Simulation summary

formula; space group; functional; bulk modulus [GPa]
Fe6Ga; C2/m, No. 12; DFT-r2SCAN; 163